With r²SCAN, we obtain for Ti5NbZn4 [P4/mmm] an E_form of -0.17 eV/atom.
With r²SCAN, we obtain for ErCu4Ag [F-43m] an absorption cross section per particle volume (C_abs/V) for a small sphere immersed in water, 400 to 700 nm of 21 μm²/μm³ and an absorption cross section per particle volume (C_abs/V) for a small sphere immersed in water, 700 to 1350 nm of 7.2 μm²/μm³.
With r²SCAN, we obtain for ScCu4ZnGa2 [R-3m] a hyperbolic window width of 0.00 eV and a ⟨ε_2^inter⟩ (800–2500 nm) of 26.
Calculations on BaCd2Ti2O7 [Imm2] with r²SCAN yield a titanium electric field gradient (V_zz) of 4.22 ×10²¹ V/m², a η of the EFG at Ti of 0.36, a size of the Ti NMR quadrupolar coupling C_Q of 25.2 MHz and a highest pure quadrupole resonance frequency of titanium of 5.33 MHz.
Calculations on ScCoSn [Cmcm] with r²SCAN yield a scandium electric field gradient (V_zz) of 1.21 ×10²¹ V/m², a η of the EFG at Sc of 0.06, a size of the Sc NMR quadrupolar coupling C_Q of 6.44 MHz, a highest pure quadrupole resonance frequency of scandium of 1.38 MHz, a cobalt electric field gradient (V_zz) of -1.15 ×10²¹ V/m² and a η of the EFG at Co of 0.36.
With r2SCAN+U, we obtain for Li2CaMnCl6 [R3] a ΔE_hull of 22 meV/atom and a ρ of 2.44 g/cm3.
Calculations on epsilon-bismuth sesquioxide with r²SCAN yield an avg. Bader vol. (Bi) of 23.3 Å³ and an avg. Bader vol. (O) of 14.8 Å³.
Calculations on UHIBr [R3m] with r2SCAN+rVV10 yield an effective hole mass parallel to the ab plane of 14 m_e.